When a sheet of Hf6Se10TeS is calculated with DFT (PBEsol) (remark: doubtful: it includes the strain energy of another functional's geometry), the ΔE_mix vs. isostructural 2D Hf3Se5Te and 2D Hf3Se5S is -0.295 meV atom⁻¹.